DFT results

At the LDA level, AuBaGeSn<sub>2</sub> [I4mm] shows a cell volume per atom of 25 Å³ per atom. According to PET-OMat-S (machine-learned potential), AcAsN<sub>3</sub>PZn<sub>2</sub> [Cm] has a cell volume per atom of 16 Å³ per atom. According to PBEsol, AlAsBN [Pmm2] has a cell volume per atom of 12 Å³ per atom. According to optPBE-vdW, Nb<sub>5</sub>Pd [Cmmm] has a cell volume per atom of 18 Å³ per atom.